First-principles data

Calculations on K2BiF5 (space group Cmcm, #63) with DD-r2SCANH with spin-orbit coupling yield a calculated band gap Eg of 8.24 eV. Calculations on KIrB (space group P6_3/mmc, #194) with r2SCAN yield a calculated band gap Eg of 0.00 eV. Calculations on LiSbTeO6 (space group R3) with optB86b-vdW yield a calculated band gap Eg of 1.52 eV. With HSE06, we obtain for 1T-Sc2CCl2 a calculated band gap Eg of 1.63 eV. Calculations on KSmMo2O8 (space group I-4, #82) with r2SCAN (remark: 4f levels left out) yield a calculated band gap Eg of 3.67 eV. With r2SCAN+rVV10, we obtain for BaWS4 (space group I-4, #82) a calculated band gap Eg of 1.91 eV. With HSE06, we obtain for Rb3Sb2Cl9 (space group P-3m1, #164) a calculated band gap Eg of 2.82 eV. With r2SCAN, we obtain for YNpMg2Ni8 (space group R3m, #160) a calculated band gap Eg of 0.00 eV. Calculations on Be9Te6Se2Br2 (space group P222, #16) with HSE06 yield a calculated band gap Eg of 2.44 eV. Calculations on CaCN2 (space group R-3m) with r2SCAN yield a calculated band gap Eg of 3.99 eV. Calculations on MgCuGa (space group Imma, #74) with r2SCAN yield a calculated band gap Eg of 0.00 eV. Calculations on Cs2ZnCl4 (space group Pnma) with r2SCAN yield a calculated band gap Eg of 5.38 eV.